First-principles data

Q: What does G0W0 from r2SCAN + r2SCAN relaxation energies give for the P_i defect in orthorhombic yttrium(III) fluoride (remark: a lower state may be missing; the carriers may be the host's own; a charge may not be stable; the host's gap may be too narrow; not converged with the cell's size; not checked against measurements)?
A: The E(−4/−3) - E_VBM is 11.22 eV.

Task: estimate the ωB97X-D3(BJ) result for the ligand redistribution TiF4(g) + TiCl4(g) → TiClF3(g) + TiCl3F(g).
Answer: newly formed Ti–Cl bond distance in product 1 2.17 Å, first-product Mayer bond order for the newly created Ti–Cl bond 1.12, charge on Ti in the first product from Hirshfeld population analysis 0.74 e, Ti-F distance (new bond, second product) 1.73 Å, MBO(Ti–F) for the new bond in the second product 1.03 and Hirshfeld charge on Ti in the second product 0.52 e

Q: What does HSE06 give for a Ti vacancy in a stack of amorphous HfO2 and amorphous SiO2 between TiN(001) electrodes with 1.7 more O per nm² (4.2 Å inside the electrode from interface 1 (with the amorphous HfO2), at a site bonded to 6 N, 8.6×10¹³ per cm²) (remark: one site in one model; a hybrid's energy for a metal is a doubtful reference; not checked against measurements)?
A: The formation energy (EF = electrode Fermi level, μ_Ti from hcp Ti) is 2.67 eV.

Task: estimate the r2SCAN result for the Mn_Cu-N_i pair in copper dialuminide (I4/mcm, tetragonal) (θ phase structure, 96-site supercell, 3.87 Å apart, sharing 1 host neighbour, N beside 4 Al) (remark: the functionals find different magnetic states).
Answer: local magnetic moment on Mn 2.73 μB and local magnetic moment on N 0.01 μB

Q: What does r2SCAN-D4//ωB97X-D3(BJ) give for the gas-phase ligand exchange between Zr(N(CH3)2)4 and SiH4 yielding Zr(N(CH3)2)3(SiH3) and HN(CH3)2 (remark: not checked against measurements)?
A: The enthalpy of activation at 298 K (singlet pathway, from separated reactants) is 90.1 kJ mol⁻¹.

Q: What does r2SCAN ΔSCF on r2SCAN+rVV10 geometries give for an S atom (bonded to 2 C, and to Co of the surface) of intact adsorbed thiophene on clean Co(0001) (coverage 1.19 per nm²) (remark: its lab check passed, but had no case like this; at best metastable, as a reacted form is lower)?
A: The S 2p3/2 core-level binding energy relative to EF (calibrated against one experimental peak) is 163.45 eV.

Q: What does r2SCAN-D4/SMD//B3LYP-D4 with no outer waters and a literature proton hydration energy give for H⁺ release from aqueous [Ce(C2O4)(H2O)7]⁺ yielding dissolved [Ce(C2O4)(OH)(H2O)4] plus 2 H2O (ligand, in any protonation state: oxalate) (remark: the same calculation in ωB97M-V/SMD missed its lab check; the method's mean absolute error on like measurements is 4.0 log units; a structure keeps a stray imaginary mode; Ce's f orbital was held fixed, which can move it by several kJ/mol)?
A: The −log₁₀ Ka (T = 25 °C) is 9.7.

Task: estimate the HSE06 result for As on Ga's site in zinc-blende GaP (F-43m) (net spin 0 μB at charge 0 and 1 μB at charge -1) (remark: other motions may carry the capture; the carrier changes its orbital on the way; from an extrapolated curve; such barriers missed their lab check, and real ones can be far lower).
Answer: Marcus activation energy for hole capture by the defect in charge state -1 1.14 eV

Task: estimate the r2SCAN result for Au impurity at the Σ9 (221)[1-10] symmetric tilt grain boundary in body-centered cubic Mo (substituting for Mo 0.8 Å from the boundary plane, one solute atom per 0.89 nm²) (remark: this method missed its lab check).
Answer: solute binding energy relative to a substitutional site in bulk Mo, negative if bound -1.52 eV

Q: What does HSE06+D3(BJ) give for an O vacancy near the interface between amorphous Al2O3 and monolayer MoS2, Al2O3 on top (2.8 Å into the amorphous Al2O3 from interface 2, at a site bonded to 3 Al, Fermi level at the VBM of monolayer MoS2, against O2 molecules) (remark: one site in one model; includes a wider rearrangement of the stack; not checked against measurements)?
A: The defect formation energy E_f for q = +1 is 3.95 eV and the defect formation energy E_f for q = 0 is 6.43 eV.

Task: estimate the rev-vdW-DF2 result for Mn at the CSL interface of Ir(111) with two graphene layers (one solute atom per 0.83 nm², matched at 13:16 surface cells, rotated by 13.9°, graphene strained by -0.5% and -0.5%) (remark: the same calculation in r2SCAN missed its lab check; an idealized interface, with no sites tried inside the graphene).
Answer: strengthening/embrittling energy per solute atom in the Rice-Wang model (solute on the cleaved graphene face, embrittling when negative) 4.51 eV

Q: What does r2SCAN give for an H atom (of a hydroxyl; nearest O at 0.968 and 2.32 Å; its O has Zn at 1.91 Å (which has 3 O), Zn at 1.95 Å (4 O)) at interstitial H (charge +1; as a hydroxyl; nearest metals Zn at 2.5 Å, Zn at 2.6 Å, Ga at 3.3 Å, Zn at 3.4 Å and In at 3.4 Å) in low-density amorphous InGaZnO4 (5.24 g/cm³) (remark: such values missed their lab check, which had only other elements; a learned potential made the glass; includes a lasting rearrangement of the glass)?
A: The ²H QCC (C_Q) is 0.289 MHz and the asymmetry parameter of the nuclear quadrupole interaction is 0.06.